DFT (LDA) run on Fe2Ge3 (space group No. 116), in the Ru2Ge3 lattice finished: max. atomic spin moment ms = 0.174 μ_B
DFT (PBE) run on Li2CoMn3O8 (space group No. 166) finished: max. atomic spin moment ms = 2.249 μ_B
DFT (PBE) run on Mn4CP2 (space group P-62m) finished: max. atomic spin moment ms = 2.060 μ_B
hybrid DFT (HSE06) run on NiAlF5 (space group No. 12) finished: max. atomic spin moment ms = 1.822 μ_B
DFT (r2SCAN) run on TiBiSc2O6 (space group R32), at 4 GPa finished: max. atomic spin moment ms = 0.460 μ_B
PBE+U run on Fe2Bi2Pb4O13 (space group Imm2) finished: max. atomic spin moment ms = 4.070 μ_B
PBE0 run on MnO (space group No. 166) finished: max. atomic spin moment ms = 4.256 μ_B; vs experiment: ordered moment 4.7 μB (NaCl type, rhombohedrally distorted, for Mn)
DFT (PBE) run on V2Se3Te, nanosheet, isotropic in-plane strain of -2.4% finished: max. atomic spin moment ms = 0.892 μ_B, elastic strain energy = 10.96 meV per atom, average in-plane stress (tensile positive) = -2.132 N/m
DFT (PBE) run on O3-NaRuO2, uniaxial [0001] strain of -1.5% finished: max. atomic spin moment ms = 0.837 μ_B, elastic strain energy = 1.089 meV per atom, tension-positive uniaxial stress = -1.758 GPa
DFT (PBE) run on VWO4 (space group No. 31), in the NbWO4 lattice (remark: doubtful) finished: max. atomic spin moment ms = 1.731 μ_B
DFT (PBE) run on Nb3Cr3Ga2 (space group No. 25) (remark: doubtful) finished: max. atomic spin moment ms = 0.761 μ_B
PBE+U run on BaFe2GeO6 (space group No. 9) finished: max. atomic spin moment ms = 4.260 μ_B
PBEsol+D3 run on H12CuSiN2O6 (space group No. 2) finished: max. atomic spin moment ms = 0.591 μ_B
DFT (PBE) run on BiMn2ScO6 (space group No. 146) finished: max. atomic spin moment ms = 3.973 μ_B
DFT (LDA) run on Cr2S3 (space group R-3) finished: max. atomic spin moment ms = 2.036 μ_B; vs experiment: ordered moment 1.72 μB (β, for Cr, 4.2 K, Cr I site)
DFT (r2SCAN) run on Fe4B6O15 (space group No. 146) finished: max. atomic spin moment ms = 4.180 μ_B
LDA+U run on CoZnO3 (space group No. 148) finished: max. atomic spin moment ms = 0.591 μ_B
DFT (r2SCAN) run on Sr5MoV4O15 (space group No. 12) finished: max. atomic spin moment ms = 1.550 μ_B
DFT (r2SCAN) run on MnCr2As2O10 (space group No. 70) finished: max. atomic spin moment ms = 4.620 μ_B
PBE+U run on SrBi2Fe2O7 (space group R32) finished: max. atomic spin moment ms = 4.170 μ_B
PBE+U run on Gd2PtAl6Si4 (space group No. 166) finished: max. atomic spin moment ms = 6.920 μ_B
HSE03 run on Ba2RuNbO6 (space group No. 123), uniaxial [110] strain of +2% finished: max. atomic spin moment ms = 0.837 μ_B
LAK run on H2MnO2 (space group No. 12) finished: max. atomic spin moment ms = 4.556 μ_B; vs experiment: H2MnO2 (trigonal, P-3m1): ordered moment 4.9 μB (for Mn, 4.2 K)
HSEsol run on Zn2NiO3 (space group P-3m1), on the lattice of Mn2NiO3 finished: max. atomic spin moment ms = 1.710 μ_B